Computed values

* V_N carrying 2 extra H atoms near the Si<sub>3</sub>N<sub>4</sub> interface with the polar faces of GaN, 6.0 Å into the GaN from its (000-1) nitrogen-face interface with Si<sub>3</sub>N<sub>4</sub> (interface 2): HSE (remark: one site in one model; its depth differs with its charge; this method missed its lab check) transition level above valence band of GaN (+3/+1) 1.82 eV
* N vacancy close to the GaN(0001)/Al<sub>2</sub>SiO<sub>5</sub> interface, d = 1.5 Å from interface 1 into GaN, (0001) Ga-face of GaN abutting Al<sub>2</sub>SiO<sub>5</sub>, NN: 4 Ga: r²SCAN (remark: one site in one model; one charge is only metastable; the defect moves or rebonds away from this site; the same calculation in HSE06 missed its lab check) transition level above valence band of GaN (+1/0) 2.75 eV, transition level above valence band of GaN (+1/-1) 2.47 eV
* N_O defect near the interface of SiO<sub>2</sub> with the polar faces of GaN, 2.6 Å deep in a-SiO<sub>2</sub> on N-face GaN (000-1), interface 2, 2 Si neighbours: TASK (remark: one site in one model; includes a wider rearrangement of the stack; not converged with the cell's size; the same calculation in HSE06 missed its lab check) transition level above valence band of GaN (+3/+2) 0.22 eV, transition level above valence band of GaN (+2/+1) 0.10 eV
* missing oxygen atom with 2 added hydrogen atoms near the GaN(0001)/Al<sub>2</sub>O<sub>3</sub> interface, a-Al<sub>2</sub>O<sub>3</sub>/GaN(0001) Ga-face, interface 1, 4.8 Å into the a-Al<sub>2</sub>O<sub>3</sub>: HISS (remark: one site in one model; the passivant doesn't stay bonded at the defect; a nearby site is lower; a lower state of another sort isn't counted; the same calculation in HSE06 missed its lab check) transition level above valence band of GaN (+4/+2) 1.04 eV